silver jarosite (AgFe3(SO4)2(OH)6)
functional: r²SCAN+U
average spin moment per Fe atom including induced moments: 5 μB